Au$_{2}$La (P6/mmm, No. 191) was studied in r2SCAN meta-GGA, where its density of states at the Fermi level equals 0.72 per eV per atom.
Within r2SCAN shifted to the HSE06 gap, ZnTl$_{2}$K$_{2}$F$_{6}$ (C2/m, No. 12) is found to have a refractive index at 589 nm for light polarized nearly perpendicular to the ab plane of 1.68, a n$_{b}$(589 nm) of 1.68 and a real part of the refractive index at 589 nm with the electric field 5° off the a axis of 1.73.
Within r2SCAN+rVV10, NbFe$_{2}$S$_{3}$ (P2$_{1}$/m, No. 11) is found to have a bare plasma frequency ω$_{pl}$ of 0.98 eV, an rms electron group velocity at E$_{F}$ of 1.94 ×10⁵ m/s, a resistivity–mean free path product (ρλ) of 109 ×10⁻¹⁶ Ω m², a minimum plasma energy ħω_p of 0.40 eV, a ħω_p (max) of 1.46 eV and a ρ$_{0λ}$ along the best axis of 54.2 ×10⁻¹⁶ Ω m².
C9H25NOPbSi2 (P-1) was studied in r2SCAN+rVV10, where its stiffness coefficient c$_{11}$ equals 13.1 GPa, its stiffness coefficient c$_{12}$ equals 4.5 GPa, its stiffness coefficient c$_{13}$ equals 5.7 GPa, its stiffness coefficient c$_{22}$ equals 14.4 GPa, its stiffness coefficient c$_{23}$ equals 6.8 GPa and its stiffness coefficient c$_{33}$ equals 17.8 GPa.